First-principles data

When Sr4BiO7 [P21] is calculated with r2SCAN and HSE06, the maximum e_31,f is 0.31 C m⁻² and the maximum energy harvesting figure of merit is 0.7 GPa. When Na3MoO4F [Pnma] is calculated with DFT (r2SCAN), the static dielectric constant ε_0 is 5.7.